DFT (r2SCAN) gives Ba5PN5 (C2/m, No. 12) a mean on site force constant (Ba) of 89 N/m, a mean on site force constant (P) of 562 N/m and a mean on site force constant (N) of 178 N/m. DFT (r2SCAN) predicts that 6H-perovskite Ba3YIr2O9 has a mean on site force constant (Ba) of 69 N/m, a mean on site force constant (Y) of 249 N/m, a mean on site force constant (Ir) of 711 N/m and a mean on site force constant (O) of 174 N/m. r²SCAN+rVV10 gives Cs2Ag2TiS4 (P42/mcm) a mean on site force constant (Cs) of 30 N/m, a mean on site force constant (Ag) of 60 N/m, a mean on site force constant (Ti) of 290 N/m and a mean on site force constant (S) of 119 N/m. DFT (r2SCAN) gives Na2Cu2TeO6 (C2/m, No. 12) a mean on site force constant (Na) of 63 N/m, a mean on site force constant (Cu) of 206 N/m, a mean on site force constant (Te) of 693 N/m and a mean on site force constant (O) of 211 N/m. DFT (r2SCAN) predicts that Sc2O2S (P-3m1) has a mean on site force constant (Sc) of 211 N/m, a mean on site force constant (O) of 193 N/m and a mean on site force constant (S) of 127 N/m. r²SCAN+rVV10 gives Cd8Te7Se (F-43m, No. 216) a mean on site force constant (Cd) of 77 N/m, a mean on site force constant (Te) of 107 N/m and a mean on site force constant (Se) of 100 N/m. r²SCAN+rVV10 gives KMgSb (P4/nmm, No. 129) a mean on site force constant (K) of 27 N/m, a mean on site force constant (Mg) of 68 N/m and a mean on site force constant (Sb) of 81 N/m. DFT (r2SCAN) predicts that Ba3Al(BO3)3 (R-3, No. 148) has a mean on site force constant (Ba) of 119 N/m, a mean on site force constant (Al) of 263 N/m, a mean on site force constant (B) of 599 N/m and a mean on site force constant (O) of 301 N/m. DFT (r2SCAN) gives rubidium hexafluoroantimonate (RbSbF6) (R-3, No. 148) a mean on site force constant (Rb) of 29 N/m, a mean on site force constant (Sb) of 827 N/m and a mean on site force constant (F) of 158 N/m. r²SCAN+U gives BiCrNbO6 (Cmm2, No. 35) a mean on site force constant (Bi) of 302 N/m, a mean on site force constant (Cr) of 306 N/m, a mean on site force constant (Nb) of 399 N/m and a mean on site force constant (O) of 192 N/m. DFT (r2SCAN) predicts that CdRhF6 (R-3, No. 148) has a mean on site force constant (Cd) of 144 N/m, a mean on site force constant (Rh) of 746 N/m and a mean on site force constant (F) of 127 N/m. DFT (r2SCAN) predicts that Mg2VSbO6 (R3, No. 146) has a mean on site force constant (Mg) of 174 N/m, a mean on site force constant (V) of 296 N/m, a mean on site force constant (Sb) of 572 N/m and a mean on site force constant (O) of 217 N/m. DFT (r2SCAN) gives AgCd2AlO4 (I-42m, No. 121) a mean on site force constant (Ag) of 43 N/m, a mean on site force constant (Cd) of 147 N/m, a mean on site force constant (Al) of 422 N/m and a mean on site force constant (O) of 207 N/m. r²SCAN+rVV10 gives InAlSb2 (R3m, No. 160) a mean on site force constant (In) of 124 N/m, a mean on site force constant (Al) of 119 N/m and a mean on site force constant (Sb) of 139 N/m. r²SCAN+rVV10 gives arsenic oxytrifluoride (AsOF3) (P1, No. 1) a mean on site force constant (As) of 804 N/m, a mean on site force constant (O) of 318 N/m and a mean on site force constant (F) of 209 N/m. DFT (r2SCAN) gives half-Heusler TiIrAs a mean on site force constant (Ti) of 206 N/m, a mean on site force constant (Ir) of 232 N/m and a mean on site force constant (As) of 179 N/m. r²SCAN+rVV10 predicts that Cs2PdAs2 (Cmcm, No. 63) has a mean on site force constant (Cs) of 28 N/m, a mean on site force constant (Pd) of 120 N/m and a mean on site force constant (As) of 117 N/m. DFT (r2SCAN) predicts that FeN (F-43m) has a mean on site force constant (Fe) of 236 N/m and a mean on site force constant (N) of 222 N/m. DFT (r2SCAN) gives CaN (C2/m, No. 12) a mean on site force constant (Ca) of 124 N/m and a mean on site force constant (N) of 234 N/m. DFT (r2SCAN) predicts that Ba4Ir2O9 (P-3m1, No. 164) has a mean on site force constant (Ba) of 91 N/m, a mean on site force constant (Ir) of 630 N/m and a mean on site force constant (O) of 160 N/m. r²SCAN+rVV10 gives NaAg3HfSe4 (P-43m, No. 215) a mean on site force constant (Na) of 27 N/m, a mean on site force constant (Ag) of 57 N/m, a mean on site force constant (Hf) of 261 N/m and a mean on site force constant (Se) of 123 N/m. r²SCAN+U predicts that Co2Pt2O7 (Fd-3m, No. 227) has a mean on site force constant (Co) of 118 N/m, a mean on site force constant (Pt) of 729 N/m and a mean on site force constant (O) of 248 N/m. r²SCAN+rVV10 predicts that Cs2MnTiSe4 (Fddd, No. 70) has a mean on site force constant (Cs) of 22 N/m, a mean on site force constant (Mn) of 121 N/m, a mean on site force constant (Ti) of 260 N/m and a mean on site force constant (Se) of 103 N/m. r²SCAN+rVV10 gives WMoTe3Se (P-6m2, No. 187) a mean on site force constant (W) of 298 N/m, a mean on site force constant (Mo) of 283 N/m, a mean on site force constant (Te) of 174 N/m and a mean on site force constant (Se) of 176 N/m.